Computed values

DFT-r2SCAN gives near-interfacial V_O in an amorphous HfO<sub>2</sub>/InGa<sub>3</sub>Zn<sub>2</sub>O<sub>8</sub> bilayer, both layers amorphous (z = 5.0 Å into a-InGa<sub>3</sub>Zn<sub>2</sub>O<sub>8</sub> (z = 0 at interface 2), bonding neighbors: 2 Ga, 1 In) (remark: one site in one model; shallow levels aren't counted; a nearby site is lower; a lower state of another sort isn't counted; includes a wider rearrangement of the stack; a lower structure may be missing) an equilibrium charge state over the entire bandgap of amorphous InGa<sub>3</sub>Zn<sub>2</sub>O<sub>8</sub> of 2 e.